## hexagonal dipalladium silicide (P-62m), disorder due to antisite defects, long-range atomic order 0.50, ordered limit 1, random limit 0
PBEsol results
remark: the lattice partly rebuilt itself on relaxing; a cell changed shape, which a film might not allow
minimum interatomic distance r_min for Si-Si pairs: 2.34 Å
shortest Si–Pd distance: 2.26 Å
minimum interatomic distance r_min for Pd-Pd pairs: 2.57 Å

## cubic trimolybdenum silicide (Pm-3n), vacancies created by randomly removing Mo atoms, concentration 16% on the molybdenum sublattice, 12.0 per 100 sites overall
PBEsol results
minimum interatomic distance r_min for Si-Si pairs: 3.89 Å
shortest Si–Mo distance: 2.50 Å
minimum interatomic distance r_min for Mo-Mo pairs: 2.32 Å

## cubic cobalt monosilicide (P2_13), random distribution of Co on the Si sublattice, 12% of Si sites or 6.2 defects per 100 total sites, initial magnetic moments parallel
PBEsol results
minimum interatomic distance r_min for Si-Si pairs: 2.57 Å
shortest Si–Co distance: 2.20 Å
minimum interatomic distance r_min for Co-Co pairs: 2.30 Å

## tetragonal pentamolybdenum trisilicide (I4/mcm), disorder due to antisite defects, long-range atomic order 0.76, ordered limit 1, random limit 0
PBEsol results
minimum interatomic distance r_min for Si-Si pairs: 2.33 Å
shortest Si–Mo distance: 2.39 Å
minimum interatomic distance r_min for Mo-Mo pairs: 2.38 Å

## orthorhombic iridium monosilicide (Pnma), vacancies created by randomly removing Si atoms, concentration 24% on the silicon sublattice, 12.0 per 100 sites overall
PBEsol results
remark: a cell changed shape, which a film might not allow
minimum interatomic distance r_min for Si-Si pairs: 2.50 Å
shortest Si–Ir distance: 2.28 Å
minimum interatomic distance r_min for Ir-Ir pairs: 2.43 Å

## cubic elemental tantalum (Im-3m), random distribution of Si on the Ta sublattice, c = 6.0/100 per lattice site
PBEsol results
minimum interatomic distance r_min for Si-Si pairs: 3.08 Å
shortest Si–Ta distance: 2.65 Å
minimum interatomic distance r_min for Ta-Ta pairs: 2.71 Å

## trigonal tantalum heminitride (P-3m1), random distribution of Si on the Ta sublattice, concentration 5% on the tantalum sublattice, 3.0 per 100 sites overall
PBEsol results
remark: many defects may have changed form on relaxing
minimum interatomic distance r_min for Si-Si pairs: 2.38 Å
shortest Si–N distance: 1.78 Å
shortest Si–Ta distance: 2.54 Å
minimum interatomic distance r_min for N-N pairs: 2.64 Å
shortest N–Ta distance: 2.06 Å
minimum interatomic distance r_min for Ta-Ta pairs: 2.86 Å

## HfN (Fm-3m), randomly placed Si atoms on Hf sites, 2.9 per 100 lattice sites, or 6% of the Hf sites
PBEsol results
minimum interatomic distance r_min for Si-Si pairs: 2.87 Å
shortest Si–Hf distance: 2.96 Å
shortest Si–N distance: 1.82 Å
minimum interatomic distance r_min for Hf-Hf pairs: 3.10 Å
shortest Hf–N distance: 2.19 Å
minimum interatomic distance r_min for N-N pairs: 2.73 Å

## orthorhombic platinum monosilicide (Pnma), random distribution of Pt on the Si sublattice, concentration 24% on the silicon sublattice, 12.0 per 100 sites overall
PBEsol results
remark: the perfect host distorts too; the lattice partly rebuilt itself on relaxing; a cell changed shape, which a film might not allow
minimum interatomic distance r_min for Si-Si pairs: 2.61 Å
shortest Si–Pt distance: 2.28 Å
minimum interatomic distance r_min for Pt-Pt pairs: 2.55 Å

## Ru2Si (Pnma), randomly placed Ru atoms on Si sites, 6.2 per 100 lattice sites, or 19% of the Si sites
PBEsol results
minimum interatomic distance r_min for Si-Si pairs: 3.09 Å
shortest Si–Ru distance: 2.37 Å
minimum interatomic distance r_min for Ru-Ru pairs: 2.45 Å

## amorphous Ru80Si20, melt-quenched
PBEsol results
remark: a learned potential made the glass
shortest d(Si–Si): 2.48 Å
minimum Si–Ru interatomic distance: 2.25 Å
shortest d(Ru–Ru): 2.33 Å

## Ti5Si3 (P63/mcm), randomly placed Ti atoms on Si sites, 6.2 per 100 lattice sites, or 17% of the Si sites
PBEsol results
minimum interatomic distance r_min for Si-Si pairs: 2.75 Å
shortest Si–Ti distance: 2.50 Å
minimum interatomic distance r_min for Ti-Ti pairs: 2.47 Å

## orthorhombic palladium monosilicide (Pnma), random distribution of Pd on the Si sublattice, concentration 12% on the silicon sublattice, 6.2 per 100 sites overall
PBEsol results
remark: a cell changed shape, which a film might not allow
minimum interatomic distance r_min for Si-Si pairs: 2.54 Å
shortest Si–Pd distance: 2.27 Å
minimum interatomic distance r_min for Pd-Pd pairs: 2.53 Å

## amorphous Cu80Si20, melt-quenched
PBEsol results
remark: a learned potential made the glass
shortest d(Si–Si): 2.36 Å
minimum Si–Cu interatomic distance: 2.26 Å
shortest d(Cu–Cu): 2.32 Å

## hexagonal tungsten monocarbide (P-6m2), random distribution of Si on the W sublattice, concentration 24% on the tungsten sublattice, 11.8 per 100 sites overall
PBEsol results
remark: some light atoms bonded to each other
minimum interatomic distance r_min for Si-Si pairs: 2.44 Å
shortest Si–W distance: 2.54 Å
shortest Si–C distance: 1.82 Å
minimum interatomic distance r_min for W-W pairs: 2.71 Å
shortest W–C distance: 2.04 Å
minimum interatomic distance r_min for C-C pairs: 1.44 Å

## tetragonal diplatinum silicide (I4/mmm), disorder due to antisite defects, long-range atomic order 0.75, ordered limit 1, random limit 0
PBEsol results
remark: even the perfect host changes shape in PBEsol, so it may not keep this structure; the lattice partly rebuilt itself on relaxing; a cell changed shape, which a film might not allow
minimum interatomic distance r_min for Si-Si pairs: 2.35 Å
shortest Si–Pt distance: 2.27 Å
minimum interatomic distance r_min for Pt-Pt pairs: 2.53 Å

## cubic trivanadium silicide (Pm-3n), vacancies created by randomly removing V atoms, concentration 8% on the vanadium sublattice, 6.2 per 100 sites overall
PBEsol results
minimum interatomic distance r_min for Si-Si pairs: 3.82 Å
shortest Si–V distance: 2.46 Å
minimum interatomic distance r_min for V-V pairs: 2.23 Å

## orthorhombic hafnium monosilicide (Pnma), vacancies created by randomly removing Si atoms, concentration 12% on the silicon sublattice, 6.2 per 100 sites overall
PBEsol results
minimum interatomic distance r_min for Si-Si pairs: 2.38 Å
shortest Si–Hf distance: 2.62 Å
minimum interatomic distance r_min for Hf-Hf pairs: 3.15 Å

## Ni2Si (Pnma), antisite disorder, long-range order parameter 0.51, where 1 is ordered and 0 random
PBEsol results
remark: the lattice partly rebuilt itself on relaxing; a cell changed shape, which a film might not allow
minimum interatomic distance r_min for Si-Si pairs: 2.39 Å
shortest Si–Ni distance: 2.22 Å
minimum interatomic distance r_min for Ni-Ni pairs: 2.35 Å

## cubic elemental rhodium (Fm-3m), random distribution of Si on the Rh sublattice, c = 2.9/100 per lattice site
PBEsol results
minimum interatomic distance r_min for Si-Si pairs: 2.89 Å
shortest Si–Rh distance: 2.49 Å
minimum interatomic distance r_min for Rh-Rh pairs: 2.58 Å